{"compound": "amorphous InGaZnO4 of low density (4.75 g/cm³)", "system": "In atom (bonded to 5 O at 2.07 to 2.24 Å), defect-free, quenched sample 1", "method": "LAK on r²SCAN geometries", "remark": "such values missed their lab check, which had only other elements; a learned potential made the glass", "indium-115 quadrupolar coupling C_Q [MHz]": -141}